Simulation summary

InAl$_{3}$N$_{4}$ (Cm, no. 8)
functional: LDA
electron effective mass: 0.25 electron masses

Li$_{3}$AsO$_{4}$ (Pmn2$_{1}$, no. 31), under biaxial strain of +1% in the (001) plane
functional: PBE
electron effective mass: 0.61 electron masses